DFT results

## YLaAs<sub>2</sub>Te<sub>2</sub> in P2<sub>1</sub>/m, 2 + 2 superlattice
r²SCAN results
average distance d<sub>avg</sub> from Y to the 9 nearest atoms: 3.178 Å
average distance d<sub>avg</sub> from La to the 9 nearest atoms: 3.260 Å